First-principles data

## α-cristobalite SiO2(101) with 4.9 single silanols per nm², band of the bend of OH bonded to Hf and Si (one mode per cell) at the reacting site after the step Ge-O-H* + Hf(NMe2)4 → Ge-O-Hf(NMe2)3* + HNMe2 (earlier: GeCl4 binds at O-H and loses Cl as HCl, then H2O replaces the grafted group's Cl with OH, releasing HCl (three times)), 1.6 nm² cell
r²SCAN+rVV10 results
remark: not checked against measurements; the product may have lower forms
infrared intensity (per cell, field normal to the surface): 75 km/mol